Cr2WNi9 in P-3m1 by OFR2 (remark: doubtful: it includes the strain energy of another functional's geometry) => energy of mixing from CrNi3 and WNi3 in the Pm-3m structure -54.53 meV/atom